DFT results

When non-crystalline 89.5HfO2·10.5Al2O3 is calculated with r²SCAN+rVV10 (remark: a learned potential made the glass; this method failed its lab check; its conductivities tend to be low), the diffuson thermal conductivity (Allen-Feldman) at 300 K is 0.868 W/m·K and the thermal diffusivity at 300 K is 0.337 mm²/s.
We ran r²SCAN on Vac_O in non-crystalline Zn20Sn20O60 (averaged over sites) (remark: the same calculation in HSE06 failed its lab check; a learned potential made the glass; only 1 of 6 sites gave a value) and found that its double acceptor level (−1/−2) above E_v is 1.91 eV.
When non-crystalline Si79C21 (density 2.414 g/cm³) is calculated with r²SCAN+rVV10 (remark: a learned potential made the glass), the hydrostatic pressure is -3.6 GPa.
When amorphous La43Si43Y14 oxide is calculated with HSE06 (remark: a learned potential made the glass), the computed band gap (tail states included) is 5.659 eV.
When non-crystalline (ZrO2)0.95(TiO2)0.05 is calculated with r²SCAN+rVV10 (remark: a learned potential made the glass), the harmonic lattice specific heat C_V at 100 K is 0.173 J/g·K, the harmonic lattice specific heat C_V at 150 K is 0.279 J/g·K, the harmonic lattice specific heat C_V at 200 K is 0.362 J/g·K, the harmonic lattice specific heat C_V at 250 K is 0.423 J/g·K, the harmonic lattice specific heat C_V at 300 K is 0.467 J/g·K and the harmonic lattice specific heat C_V at 400 K is 0.522 J/g·K.
We ran r²SCAN+rVV10 on non-crystalline 49.3In2O3·29.9SnO2·20.9MgO (remark: a learned potential made the glass) and found that its dens. is 6.52 g/cc.
We ran r²SCAN+rVV10 on non-crystalline 93.6SiO2·6.4K2O (remark: a learned potential made the glass; the cells have voids) and found that its harmonic lattice specific heat C_V at 100 K is 0.286 J/g·K, its harmonic lattice specific heat C_V at 150 K is 0.429 J/g·K, its harmonic lattice specific heat C_V at 200 K is 0.548 J/g·K, its harmonic lattice specific heat C_V at 250 K is 0.648 J/g·K, its harmonic lattice specific heat C_V at 300 K is 0.732 J/g·K and its harmonic lattice specific heat C_V at 400 K is 0.861 J/g·K.
When amorphous Ge6Se57Te37 is calculated with r²SCAN+rVV10 (remark: a learned potential made the glass; this method failed its lab check; its conductivities tend to be low), the κ_AF at 100 K is 0.130 W/m·K, the κ_AF at 150 K is 0.135 W/m·K, the κ_AF at 200 K is 0.136 W/m·K, the κ_AF at 250 K is 0.137 W/m·K, the κ_AF at 400 K is 0.138 W/m·K and the κ_AF at 500 K is 0.138 W/m·K.
When amorphous Hf95Al5 oxynitride with 50% N is calculated with r²SCAN+rVV10 (remark: a learned potential made the glass; this method failed its lab check; its conductivities tend to be low), the κ_AF at 100 K is 0.403 W/m·K, the κ_AF at 150 K is 0.546 W/m·K, the κ_AF at 200 K is 0.658 W/m·K, the κ_AF at 250 K is 0.742 W/m·K, the κ_AF at 400 K is 0.882 W/m·K and the κ_AF at 500 K is 0.927 W/m·K.
We ran r²SCAN+rVV10 on non-crystalline 52HfO2·31ZrO2·17SiO2 (remark: a learned potential made the glass) and found that its high-frequency relative permittivity (ε_∞) is 4.09 and its static dielectric constant is 17.9.
We ran r²SCAN+rVV10 on amorphous Hf53Zr26Al13Ba8 oxynitride with 28% N (remark: a learned potential made the glass; this method failed its lab check; its conductivities tend to be low) and found that its κ_AF at 600 K is 0.900 W/m·K.
We ran r²SCAN+rVV10 on non-crystalline Al0.7Hf0.18Si0.12O0.66N0.66 (remark: a learned potential made the glass) and found that its harmonic lattice specific heat C_V at 100 K is 0.152 J/g·K, its harmonic lattice specific heat C_V at 150 K is 0.261 J/g·K, its harmonic lattice specific heat C_V at 200 K is 0.360 J/g·K, its harmonic lattice specific heat C_V at 250 K is 0.441 J/g·K, its harmonic lattice specific heat C_V at 300 K is 0.506 J/g·K and its harmonic lattice specific heat C_V at 400 K is 0.596 J/g·K.
When amorphous Si64Ca36 oxynitride with 29% N is calculated with r²SCAN+rVV10 (remark: a learned potential made the glass), the mean Born charge of Ca is 2.39 e, the mean Born charge of N is -2.18 e, the mean Born charge of O is -1.88 e and the mean Born charge of Si is 3.05 e.
We ran r²SCAN on non-crystalline 80.2ZrO2·19.8Y2O3 (remark: a learned potential made the glass) and found that its static dielectric constant is 22.009.
We ran r²SCAN+rVV10 on non-crystalline 67.9SnO2·13.1In2O3·13.1ZnO·6Ga2O3 (remark: a learned potential made the glass) and found that its mean Born charge of Ga is 3.06 e, its mean Born charge of In is 3.37 e, its mean Born charge of O is -2.09 e, its mean Born charge of Sn is 4.08 e and its mean Born charge of Zn is 2.24 e.
We ran r²SCAN+rVV10 on amorphous Al72Ti19Mg9 oxide (remark: a learned potential made the glass) and found that its harmonic lattice specific heat C_V at 100 K is 0.227 J/g·K, its harmonic lattice specific heat C_V at 150 K is 0.398 J/g·K, its harmonic lattice specific heat C_V at 200 K is 0.547 J/g·K, its harmonic lattice specific heat C_V at 250 K is 0.668 J/g·K, its harmonic lattice specific heat C_V at 300 K is 0.762 J/g·K and its harmonic lattice specific heat C_V at 400 K is 0.890 J/g·K.